{"compound": "cubic Ta3Mo", "space_group": "#225", "method": "the Boltzmann equation for a metal (on r²SCAN's electron-phonon coupling, with PBEsol's spin-orbit correction)", "electron mean free path λ at 300 K (r2SCAN, with any SOC correction) [nm]": 4.8, "phonon-limited electrical resistivity at 300 K [μΩ cm]": 11.76, "300 K resistivity of 8-nm-wide square nanowires from r2SCAN, corrected for spin-orbit interaction where applicable [μΩ cm]": 18.0, "r2SCAN Drude scattering time τ of electrons at 300 K, including any SOC correction [fs]": 6.3, "resistivity along the most resistive direction divided by that along the least resistive (r²SCAN, any spin-orbit correction included)": 1.00, "electrical resistivity due to phonon scattering at 300 K in the direction of highest conductivity (r²SCAN plus any spin-orbit coupling correction) [μΩ cm]": 11.76}
{"compound": "triclinic Mg4TiN4", "space_group": "#2", "method": "r²SCANh", "cell volume per atom [Å³ per atom]": 12}
{"compound": "MgBe2P2", "space_group": "P-3m1", "method": "r²SCAN with the gap of HSE06, with independent particles", "largest principal refractive index at 1550 nm": 3.01}
{"compound": "tetragonal Ce2PSe", "space_group": "#141", "method": "r2SCAN", "remark": "the magnetic order is undecided", "magnetization M [μB per atom]": 0.5}
{"compound": "rhombohedral Sr3BiO6", "space_group": "#148", "method": "r2SCAN", "ΔHf [eV per atom]": -2.2}
{"compound": "tetragonal CaMnSi", "space_group": "#129", "method": "r2SCAN", "modulus of rigidity (G) [GPa]": 46, "E-modulus [GPa]": 108}
{"compound": "trigonal Tb2NCl2", "space_group": "#164", "method": "r²SCAN+D4", "mass per unit volume [g/cm³]": 6.43, "signed distance to the hull of all other phases (positive above) [meV atom⁻¹]": -27, "density of states at the Fermi level [per eV per atom]": 0.24}
{"compound": "orthorhombic CsLa2AgS4(130) slab", "space_group": "#63", "method": "r²SCAN+rVV10", "VBM depth below vacuum [eV]": 4.7}
{"compound": "Cu2MgSnTe4", "space_group": "I-42m", "system": "temperature: 300, bands: hse06, doping: 19", "method": "Boltzmann transport at a constant relaxation time (r²SCAN's bands fitted to HSE06's, with spin-orbit coupling)", "thermopower at n = 10¹⁹ cm⁻³ and T = 300 K within the constant scattering time approximation [uV/K]": -206, "conductivity effective mass m*c for 10¹⁹ cm⁻³ n-type doping at 300 K [m_0]": 0.26, "Fermi surface complexity factor at an electron concentration of 10¹⁹ cm⁻³ and 300 K": 2.4, "power factor S²σ at optimal electron doping at 300 K for a relaxation time of 10 fs [μW/(cm K²)]": 5.3, "n-type PF_max (best axis, 300 K, τ = 10 fs) [μW/(cm K²)]": 5.9, "n-type power factor anisotropy at 300 K (best-axis peak over worst-axis value at the same doping)": 1.5}
{"compound": "CoNi6Al", "space_group": "Fm-3m", "system": "double counting: fixed, bands: r2scan, kelvin: 600", "method": "r²SCAN+DMFT at 600 K with a fixed double counting, paramagnetic, with an assumed rate for phonons", "ρ_DMFT(600 K) [μΩ cm]": 37.2}
{"compound": "antiperovskite La3InN", "space_group": "Pm-3m", "method": "r²SCAN+rVV10", "modulus of rigidity (G) [GPa]": 47, "E-modulus [GPa]": 115}
{"compound": "monoclinic Ba3Hg4Pb7", "space_group": "#12", "method": "r2SCAN", "Drude plasma frequency calculated with r2SCAN [eV]": 2.51, "r2SCAN resistivity of a square wire of width 8 nm at 300 K [μΩ cm]": 170.7, "r2SCAN electron-phonon resistivity at 77 K in the Ziman approximation [μΩ cm]": 39.02, "Drude scattering time τ at 300 K [fs]": 4.84, "temperature coefficient of resistivity (TCR) due to electron-phonon scattering at 300 K, calculated with r2SCAN [% per K]": 0.336, "resistivity anisotropy ρ_max/ρ_min (r2SCAN)": 1.56}
{"compound": "tetragonal SrMnAsF(113) slab", "space_group": "#129", "method": "r2SCAN", "remark": "may be polar", "surface energy γ [J/m2]": 1.0}
{"compound": "CdSn2As2", "space_group": "I41/amd", "method": "r²SCAN+rVV10", "magnetization M [μB per atom]": 0.0}
{"compound": "hexagonal Ni3InSn2", "space_group": "#191", "method": "r²SCAN, from the Fermi surface", "direction-averaged plasma frequency [eV]": 4.46}
{"compound": "orthorhombic LaInO3", "space_group": "Pnma", "method": "r2SCAN", "ΔHf [eV per atom]": -2.8}
{"compound": "monoclinic BiAl(BO3)2", "space_group": "#5", "method": "PBE0, of the electrons alone, at long wavelengths", "optical birefringence": 0.128, "refractive index n": 1.653}
{"compound": "orthorhombic (CH3NH3)2HgI4", "space_group": "#64", "method": "HSE06+D3", "calculated min. direct gap [eV]": 1.80, "mass per unit volume [g/cm³]": 3.54, "signed distance to the hull of all other phases (positive above) [meV atom⁻¹]": 64}
{"compound": "cubic Pt7Cu", "space_group": "#225", "method": "the Boltzmann equation for a metal (on r²SCAN's electron-phonon coupling, with PBEsol's spin-orbit correction)", "electron mean free path λ at 300 K (r2SCAN, with any SOC correction) [nm]": 5.3, "phonon-limited electrical resistivity at 300 K (r2SCAN, including any spin-orbit correction) [μΩ cm]": 14.22, "300 K resistivity of 8-nm-wide square nanowires from r2SCAN, corrected for spin-orbit interaction where applicable [μΩ cm]": 22.4, "r2SCAN Drude scattering time τ of electrons at 300 K, including any SOC correction [fs]": 9.2, "resistivity along the most resistive direction divided by that along the least resistive (r²SCAN, any spin-orbit correction included)": 1.00, "electrical resistivity due to phonon scattering at 300 K in the direction of highest conductivity (r²SCAN plus any spin-orbit coupling correction) [μΩ cm]": 14.22}
{"compound": "orthorhombic K2NiP2", "space_group": "#63", "method": "HSE06", "calculated min. direct gap [eV]": 1.93, "mass per unit volume [g/cm³]": 2.67, "signed distance to the hull of all other phases (positive above) [meV atom⁻¹]": -94}
{"compound": "MgIn2GeN4", "space_group": "I-42m", "method": "r²SCAN+rVV10", "bulk elastic modulus [GPa]": 152}
{"compound": "tetragonal SnGe2Si", "space_group": "#122", "method": "r2SCAN", "ΔHf [eV per atom]": 0.0}
{"compound": "MnTaO4", "space_group": "P-1", "system": "temperature: 300", "method": "HSE06", "remark": "without scattering by spins", "HSE06 BTE lattice thermal conductivity κL in the best-conducting direction at 300 K [W/(m·K)]": 10.54, "Tr(κL)/3 of the isotope-pure crystal at 300 K from the phonon Boltzmann equation with HSE06 [W/(m·K)]": 7.83, "a-axis lattice thermal conductivity at 300 K (BTE, HSE06) [W/(m·K)]": 8.34, "b-axis lattice thermal conductivity at 300 K (HSE06, phonon BTE) [W/(m·K)]": 8.92, "lattice thermal conductivity along the c axis at 300 K (BTE, HSE06) [W/(m·K)]": 5.75}
{"compound": "Li2Mg3Si2", "space_group": "R3m", "method": "r²SCANh", "cell volume per atom [Å³ per atom]": 18}
{"compound": "orthorhombic HfZr2O", "space_group": "#52", "method": "r²SCAN, from the Fermi surface", "direction-averaged plasma frequency [eV]": 2.86}
{"compound": "orthorhombic Zr5Bi", "space_group": "#65", "method": "r²SCAN, for the best-conducting or the mean polarisation", "remark": "above a zero of ε1 at 1.73 eV that is too damped to count", "lowest plasmon energy for the electric field along the most conductive direction or averaged over directions [eV]": 16.42}
{"compound": "tetragonal Ge3Si", "space_group": "#115", "method": "r²SCANh", "remark": "without LO-TO splitting", "highest phonon wavenumber at q = 0 (without LO–TO splitting) [cm-1]": 410}
{"compound": "monoclinic Ga3BN4", "space_group": "#8", "method": "HSE06", "calculated E_gap [eV]": 3.7}
{"compound": "AgCdInS3", "space_group": "Cm", "method": "strained cells' stresses (r²SCAN+rVV10)", "AMSET input longitudinal modulus [GPa]": 80}
{"compound": "ZrSiO4", "space_group": "I41/amd", "method": "HSE06", "calculated min. direct gap [eV]": 6.77, "calculated band-gap energy (incl. SOC) [eV]": 6.49, "mass per unit volume [g/cm³]": 4.66, "signed distance to the hull of all other phases (positive above) [meV atom⁻¹]": -20, "measured": "band gap = 6.5 eV (body-centred tetragonal, approximate), density = 4.56 g/cm³ (tetragonal, 293 K)"}
{"compound": "monoclinic KSbP2S6", "space_group": "#4", "method": "AMSET (on r²SCAN's bands)", "μn (photodiode) [cm2/V·s]": 1.4, "hole mobility in the photodiode [cm2/V·s]": 4.4}
{"compound": "ZnAlAsTe", "space_group": "R3m", "system": "(11-20) surface", "method": "r²SCAN+rVV10", "surface energy γ [J/m2]": 0.6}